Simulation summary

Calculations on Hf2 Mn1 Se6 Tl3 (C2/m, No. 12) with r2SCAN+rVV10 yield a Se 4p electron count per atom (filled states) of 4.6 and a selenium 4p band centre (filled states only, Fermi level at zero) of -3.89 eV.
Calculations on B1 C1 Mg2 Ni6 (Fm-3m, No. 225) with DFT (r2SCAN) yield a Ni 3d electron count per atom (filled states) of 8.9, a nickel 3d band centre (filled states only, Fermi level at zero) of -2.24 eV, a B 2p electron count per atom (filled states) of 3.0, a boron 2p band centre (filled states only, Fermi level at zero) of -4.64 eV, a C 2p electron count per atom (filled states) of 3.6 and a carbon 2p band centre (filled states only, Fermi level at zero) of -5.90 eV.
Calculations on LaPd4Bi4 (I4/m) with r2SCAN+rVV10 yield a La 5d electron count per atom (filled states) of 2.0, a lanthanum 5d band centre (filled states only, Fermi level at zero) of -2.75 eV, a La 4f electron count per atom (filled states) of 0.2, a lanthanum 4f band centre (filled states only, Fermi level at zero) of -2.29 eV, a Pd 4d electron count per atom (filled states) of 9.3 and a palladium 4d band centre (filled states only, Fermi level at zero) of -3.28 eV.
With r2SCAN+rVV10, we obtain for C9H10CeNO12 (P-1, No. 2) a Ce 4f electron count per atom (filled states) of 1.1, a mean energy of the filled cerium 4f states measured from the valence band edge of -0.30 eV, a C 2p electron count per atom (filled states) of 1.9, a mean energy of the filled carbon 2p states measured from the valence band edge of -7.41 eV, an O 2p electron count per atom (filled states) of 4.7 and a mean energy of the filled oxygen 2p states measured from the valence band edge of -6.01 eV.
With DFT (r2SCAN), we obtain for CsCl-type YbTl a Tl 6p electron count per atom (filled states) of 2.0 and a thallium 6p band centre (filled states only, Fermi level at zero) of -1.80 eV.
With r2SCAN+rVV10, we obtain for Bi1 In1 La4 N1 (Cmcm, No. 63) a La 5d electron count per atom (filled states) of 1.9, a lanthanum 5d band centre (filled states only, Fermi level at zero) of -2.10 eV, a La 4f electron count per atom (filled states) of 0.2, a lanthanum 4f band centre (filled states only, Fermi level at zero) of -2.03 eV, an In 5s electron count per atom (filled states) of 1.2 and an indium 5s band centre (filled states only, Fermi level at zero) of -5.31 eV.
With DFT (r2SCAN), we obtain for Ti3Ga2Sn (Cmmm) a Sn 5s electron count per atom (filled states) of 1.3, a tin 5s band centre (filled states only, Fermi level at zero) of -8.40 eV, a Sn 5p electron count per atom (filled states) of 2.9 and a tin 5p band centre (filled states only, Fermi level at zero) of -3.72 eV.
Calculations on LaHfIr2Al (I-4m2) with DFT (r2SCAN) yield a La 5d electron count per atom (filled states) of 2.1, a lanthanum 5d band centre (filled states only, Fermi level at zero) of -2.79 eV, a La 4f electron count per atom (filled states) of 0.2, a lanthanum 4f band centre (filled states only, Fermi level at zero) of -2.23 eV, a Hf 5d electron count per atom (filled states) of 2.9 and a hafnium 5d band centre (filled states only, Fermi level at zero) of -2.94 eV.
Calculations on Mo2 W1 (Fmmm, No. 69) with DFT (r2SCAN) yield a W 5d electron count per atom (filled states) of 4.9, a tungsten 5d band centre (filled states only, Fermi level at zero) of -3.17 eV, a Mo 4d electron count per atom (filled states) of 5.2 and a molybdenum 4d band centre (filled states only, Fermi level at zero) of -3.02 eV.
Calculations on Ge3As4 (P-43m) with DFT (r2SCAN) yield a Ge 4s electron count per atom (filled states) of 1.4, a mean energy of the filled germanium 4s states measured from the valence band edge of -9.03 eV, a Ge 4p electron count per atom (filled states) of 2.5, an As 4s electron count per atom (filled states) of 1.7, a mean energy of the filled arsenic 4s states measured from the valence band edge of -10.45 eV and an As 4p electron count per atom (filled states) of 3.4.
Calculations on Mg1 Po2 Rb2 (Ibam, No. 72) with r2SCAN+rVV10 yield a Rb 4p electron count per atom (filled states) of 6.0, a mean energy of the filled rubidium 4p states measured from the valence band edge of -11.10 eV, a Po 6p electron count per atom (filled states) of 5.3 and a mean energy of the filled polonium 6p states measured from the valence band edge of -1.01 eV.
Calculations on C18H20CuN2O10S2 (P-1, No. 2) with r2SCAN+rVV10 yield a C 2p electron count per atom (filled states) of 2.5, a mean energy of the filled carbon 2p states measured from the valence band edge of -5.53 eV, an O 2p electron count per atom (filled states) of 4.7, a mean energy of the filled oxygen 2p states measured from the valence band edge of -3.85 eV, a S 3p electron count per atom (filled states) of 2.7 and a mean energy of the filled sulfur 3p states measured from the valence band edge of -4.77 eV.